Calculated properties

formula  space group  case  theory  atomic volume [Å^3/atom]
CsAgBr3  I4/mmm  -  r2SCAN  32
Mg5NiZnSi3  P3m1  no spin  r2SCAN  19